Simulation summary

Formula	System	Theory	Remark	Total ionisation cross section σ_ion for 15 eV electrons [Å²]	Total ionisation cross section σ_ion for 20 eV electrons [Å²]	Total ionisation cross section σ_ion for 30 eV electrons [Å²]	Total ionisation cross section σ_ion for 50 eV electrons [Å²]	Total ionisation cross section σ_ion for 70 eV electrons [Å²]	Total ionisation cross section σ_ion for 100 eV electrons [Å²]
gaseous MoF4Cl2	name: dichlorotetrafluoromolybdenum	binary-encounter-Bethe (BEB) theory on G0W0 levels//ωB97X-D3(BJ)	not checked against measurements	0.839	3.62	8.43	13.0	14.6	15.0
gaseous BF3(OMe2)	name: (dimethyl ether)trifluoroboron	binary-encounter-Bethe (BEB) theory on G0W0 levels//ωB97X-D3(BJ)	not checked against measurements	0.207	2.07	6.00	10.1	11.6	12.1
gaseous FNO	name: nitrosyl fluoride	binary-encounter-Bethe (BEB) theory on G0W0 levels//ωB97X-D3(BJ)	not checked against measurements	0.0797	0.570	1.84	3.27	3.88	4.16
gaseous IrF4	name: iridium tetrafluoride	binary-encounter-Bethe (BEB) theory on G0W0 levels//ωB97X-D3(BJ)	not checked against measurements	0.226	1.62	4.60	7.69	8.96	9.55
gaseous SeOF4	name: tetrafluorooxoselenium	binary-encounter-Bethe (BEB) theory on G0W0 levels//ωB97X-D3(BJ)	not checked against measurements	0.0930	1.05	3.70	6.76	8.10	8.74
gaseous VO2F	name: fluorodioxovanadium	binary-encounter-Bethe (BEB) theory on G0W0 levels//ωB97X-D3(BJ)	not checked against measurements	0.366	1.81	4.01	6.26	7.17	7.53
gaseous AlCl(OH)2	name: chlorodihydroxoaluminium	binary-encounter-Bethe (BEB) theory on G0W0 levels//ωB97X-D3(BJ)	not checked against measurements	0.933	3.07	6.16	8.89	9.60	9.49
gaseous InF3(CO)	name: carbonyltrifluoroindium	binary-encounter-Bethe (BEB) theory on G0W0 levels//ωB97X-D3(BJ)	not checked against measurements	0.191	1.67	4.59	8.03	9.48	10.2